First-principles data

| Formula | Symmetry | Method | Bulk modulus B [GPa] |
|---|---|---|---|
| Y4Al2O9 | P21/c | DFT (r2SCAN) | 143 |
| AlIn<sub>3</sub>Rh<sub>4</sub> | P4/mmm, No. 123 | DFT (r2SCAN) | 181 |
| PbCo<sub>6</sub>Gd<sub>12</sub> | Im-3, No. 204 | DFT (r2SCAN) | 49 |
| CrB-type NbB | Cmcm, No. 63 | DFT (r2SCAN) | 273 |